Q: What does r2SCAN+rVV10 give for Au3Ba2Bi4Cu in P-4m2?
A: The orbital-resolved DOS at E_F for Ba 5d (eV⁻¹ per Ba atom) is 0.25, the orbital-resolved DOS at E_F for Cu 3d (eV⁻¹ per Cu atom) is 0.13, the orbital-resolved DOS at E_F for Au 5d (eV⁻¹ per Au atom) is 0.12, the orbital-resolved DOS at E_F for Bi 6s (eV⁻¹ per Bi atom) is 0.022 and the orbital-resolved DOS at E_F for Bi 6p (eV⁻¹ per Bi atom) is 0.50.

Task: estimate the DFT-r2SCAN result for Ca5LaN4 in C2/m.
Answer: K_0 60 GPa

Task: estimate the DFT-r2SCAN result for CrMoW in I4mm.
Answer: W 5d orbital occupancy per atom 4.9, occupied W 5d band centre relative to E_F -3.00 eV, Mo 4d orbital occupancy per atom 5.2, occupied Mo 4d band centre relative to E_F -2.93 eV, Cr 3d orbital occupancy per atom 5.1 and occupied Cr 3d band centre relative to E_F -2.29 eV

Task: estimate the r2SCAN+rVV10 shifted to the HSE06 gap result for C32H26N2 in P-1.
Answer: long-wavelength index of refraction 1.87, optical permittivity ε_opt 3.51, refractive index at 589 nm 1.97, birefringence Δn at long wavelengths 0.304, birefringence (λ = 589 nm) 0.441 and constringence 9.5

Task: estimate the DFT-HSE06 result for C12H10Br3N2Sb in P-1.
Answer: calculated energy band gap 2.46 eV

Task: estimate the r2SCAN + SOC result for Bi2Rh2ScTa in Pmn21.
Answer: spin-splitting energy ΔE (VB) 14 meV, valence-band spin-splitting coefficient α 0.42 eV Å, conduction-band spin splitting 110 meV and conduction-band spin-splitting coefficient α 0.67 eV Å

Q: What does DFT-r2SCAN give for InO6RbSe2 in Pnma?
A: The effective mass of electrons is 0.51 mₑ.

Q: What does DFT-r2SCAN give for Cr4NbZr in F-43m?
A: The calculated energy band gap is 0.00 eV.

Q: What does DFT-r2SCAN give for AuNbV in P-1?
A: The mean atomic volume is 16.4 Å^3/atom.

Q: What does r2SCAN+rVV10 give for C13H19ClO3 in P-1?
A: The energy above the hull (EAH) is 137 meV/atom, the cohesive energy is 4.58 eV atom⁻¹ and the mass density is 1.47 g/cm^3.

Q: What does DFT-r2SCAN give for Cu3CrSe4 in I-42m?
A: The average Bader volume of Cu is 14.5 Å³, the average Bader volume of Cr is 12.4 Å³ and the average Bader volume of Se is 27.5 Å³.

Task: estimate the DFT-r2SCAN result for C4PdSc3 in Immm.
Answer: Drude plasma frequency 2.87 eV, rms electron group velocity at E_F 3.86 ×10⁵ m/s, bulk resistivity × electron mean free path 24.9 ×10⁻¹⁶ Ω m², plasma frequency along the direction where it is lowest 1.84 eV, ω_p,max 3.43 eV and product of bulk resistivity and mean free path (ρ_0λ) along the optimal axis 20.2 ×10⁻¹⁶ Ω m²

Task: estimate the r2SCAN+rVV10 result for GeLa8P5 in I-4.
Answer: magnetization M 0.04 Bohr magnetons per atom

Q: What does DFT-r2SCAN give for O10Pa4Sr in I4/mmm?
A: The average Bader volume of Sr is 15.6 Å³, the average Bader volume of Pa is 15.8 Å³ and the average Bader volume of O is 12.7 Å³.

Q: What does r2SCAN+rVV10 give for Rb4CdCl6 in R-3c?
A: The pressure coefficient of the band gap dE_g/dP is 90.0 meV/GPa, the calculated dE_g/d ln V is -1.77 eV, the calculated direct band gap deformation potential ∂E_g,dir/∂ln V is -1.78 eV and the inverse volume compressibility is 19.7 GPa.

Q: What does DFT-r2SCAN give for As4Ni2Pd2Ti3 in Pm?
A: The mean atomic volume is 15.5 Å^3/atom.

Task: estimate the GW (G₀W₀@r2SCAN) result for CdHg2S3 in Cc.
Answer: calculated E_g (direct) 0.85 eV, spectral weight of the quasiparticle peak at the VBM 0.70, Z factor at the conduction band edge 0.74, calculated band gap with SOC 0.80 eV and calculated smallest same-k valence-to-conduction gap with SOC 0.80 eV

Task: estimate the DFT-r2SCAN result for AlMnSc2 in P4/mmm.
Answer: mean interband ε″ (800–2500 nm) 28

Q: What does DFT-HSE06 give for C12H12CuN2O8 in P-1?
A: The maximum absolute local magnetic moment on Cu (atomic-sphere integration) is 0.76 Bohr magnetons.

Q: What does GW (G₀W₀@r2SCAN) give for Mg3BN3 in P63/mmc?
A: The calculated energy band gap is 3.29 eV.

Task: estimate the DFT-r2SCAN result for Pt6Si5 in P21/m (remark: metallic, and in good metals electrons carry most of the heat).
Answer: κ_e at room temperature (Wiedemann–Franz, PBEsol) 17 W/(m·K), ratio of bulk to shear moduli (K/G) 2.53, longitudinal wave speed c_L 4.83 km s⁻¹, shear wave velocity 2.46 km s⁻¹, Debye-averaged speed of sound 2.75 km s⁻¹, Debye temperature (Θ_D) 330 K and minimum lattice thermal conductivity κ_min 0.88 W/(m·K)

Q: What does DFT-r2SCAN give for Ca3Cu2Sn4 in C2/m?
A: The CIELAB lightness L* is 75, the a* value is 2, the yellowness (b*) is -4 and the chroma (C*_ab) is 4.

Q: What does r2SCAN+U+rVV10 give for MnAsF2 in Pm?
A: The average Bader volume of Mn is 10.7 Å³, the average Bader volume of As is 32.2 Å³ and the average Bader volume of F is 15.2 Å³.

Task: estimate the DFT-r2SCAN result for MgGaAlO4 in Imma.
Answer: r²SCAN bandgap excluding SOC 4.18 eV

Q: What does DFT-r2SCAN give for AgBaMgZn2 in Imm2 (remark: metallic, and in good metals electrons carry most of the heat)?
A: The ratio of bulk to shear moduli (K/G) is 3.35, the longitudinal wave speed c_L is 3.25 km s⁻¹, the shear wave velocity is 1.50 km s⁻¹, the Debye-averaged speed of sound is 1.69 km s⁻¹, the Debye temperature (Θ_D) is 174 K and the minimum lattice thermal conductivity κ_min is 0.42 W/(m·K).

Q: What does r2SCAN + SOC give for Cu2H3Rb in Cmcm?
A: The spin-splitting energy ΔE (VB) is 0.00 meV, the valence-band spin-splitting coefficient α is 0.00 eV Å, the conduction-band spin splitting is 0.00 meV and the conduction-band spin-splitting coefficient α is 0.00 eV Å.

Task: estimate the DFT-r2SCAN result for Au2InMgSr in I-4m2.
Answer: reflectance at a wavelength of 450 nm 54 %, reflectance at a wavelength of 550 nm 69 %, reflectance at a wavelength of 633 nm 79 % and reflectance at a wavelength of 650 nm 79 %

Task: estimate the r2SCAN+rVV10 result for CsEu2I5 in P21/c.
Answer: absolute local spin moment on Eu including SOC 6.93 Bohr magnetons and net spin moment with SOC 13.96 μB per formula unit

Task: estimate the DFT-r2SCAN result for CaCu10Ni2 in Fmmm.
Answer: ρλ figure of merit along the worst transport axis 13.2 ×10⁻¹⁶ Ω m²

Q: What does r2SCAN+rVV10 give for TlAsTe2 in R3m?
A: The Tl 6s orbital occupancy per atom is 1.9, the occupied Tl 6s band center relative to the valence band maximum is -5.30 eV, the Tl 6p orbital occupancy per atom is 1.2, the occupied Tl 6p band center relative to the valence band maximum is -4.10 eV, the As 4s orbital occupancy per atom is 1.9 and the occupied As 4s band center relative to the valence band maximum is -10.53 eV.

Task: estimate the DFT-r2SCAN result for Cu3O7Sr2Y in Pmmm.
Answer: magnetization M 0.00 Bohr magnetons per atom

Q: What does r2SCAN+U give for CoMgMnO4 in P2/m?
A: The ratio of bulk to shear moduli (K/G) is 1.74, the longitudinal wave speed c_L is 7.34 km s⁻¹, the shear wave velocity is 4.19 km s⁻¹, the Debye-averaged speed of sound is 4.66 km s⁻¹, the Debye temperature (Θ_D) is 634 K and the minimum lattice thermal conductivity κ_min is 1.8 W/(m·K).